formula & space group & case & method & remark & result \\
\hline
hexagonal CsAgS & P63/mmc & - & vdW-DF3-opt2 & - & volume 28.9 Å³ per atom \\
rhombohedral Al5NP4 & R3m & - & PET-OMAD-S+D3(BJ) (machine-learned potential) & without LO-TO splitting & top optical phonon 700 cm⁻¹ \\
trigonal B2Al4P3As3 & P3m1 & - & LDA & - & volume 18.2 Å³ per atom \\
rhombohedral CdAlAsSe & R3m & under biaxial strain of -3% in the (0001) plane & r2SCAN & - & lattice constant a 3.997 Å; lattice constant c 21.13 Å; density 4.998 g/cm³; mean distance to the nearest neighbour 2.461 Å; shortest distance from Se to its first shell of neighbours 2.411 Å; longest distance from Se to its first shell of neighbours 2.631 Å \\